First-principles data

formula  symmetry  functional  result
Sr3Pt4In2  #12  r2SCAN  Fermi-level DOS including spin-orbit effects 0.48 per eV per atom
PuAl3  #221  r2SCAN  Fermi-level DOS including spin-orbit effects 0.97 per eV per atom
Ca2Ni3IrAs4  #115  r2SCAN  Fermi-level DOS including spin-orbit effects 0.51 per eV per atom
La2NiSn  #62  r2SCAN  Fermi-level DOS including spin-orbit effects 0.48 per eV per atom
Y2AgAu4Al3  #115  r2SCAN  Fermi-level DOS including spin-orbit effects 0.55 per eV per atom
TaPd6Pt  #139  r2SCAN  Fermi-level DOS including spin-orbit effects 0.40 per eV per atom
Hf3FeNi2  #65  r2SCAN  Fermi-level DOS including spin-orbit effects 0.78 per eV per atom; cohesive energy with SOC 5.62 eV atom⁻¹
CaIrAl5  #123  r2SCAN  Fermi-level DOS including spin-orbit effects 0.29 per eV per atom; cohesive energy with SOC 4.30 eV atom⁻¹
Mg3Pd4Sn  #139  r2SCAN  Fermi-level DOS including spin-orbit effects 0.36 per eV per atom
Ca8Pd5Pt  #82  r2SCAN  Fermi-level DOS including spin-orbit effects 0.32 per eV per atom
Tl2CuS6  #15  r2SCAN+rVV10  Fermi-level DOS including spin-orbit effects 0.32 per eV per atom
Na4Sc3US8  R-3m  r2SCAN  Fermi-level DOS including spin-orbit effects 0.10 per eV per atom
YPtSi3  #107  r2SCAN  Fermi-level DOS including spin-orbit effects 0.30 per eV per atom; cohesive energy with SOC 5.40 eV atom⁻¹
Ag2Au5  #15  r2SCAN  Fermi-level DOS including spin-orbit effects 0.29 per eV per atom
RhAu5Zn6  #71  r2SCAN  Fermi-level DOS including spin-orbit effects 0.33 per eV per atom
FeIrAl2  #139  r2SCAN  Fermi-level DOS including spin-orbit effects 0.27 per eV per atom; cohesive energy with SOC 5.15 eV atom⁻¹